crystal	space group	system	theory	remark	surface energy [J/m²]
(110)-oriented N2 Ta1 W1 surface	Cmc2_1	8.1 Å film	HISS	doubtful: it includes the strain energy of another functional's geometry	2.39
(010)-oriented S4 V1 Zr1 surface	Pc	6.0 Å film	hybrid DFT (HSE06)	doubtful: it includes the strain energy of another functional's geometry	0.24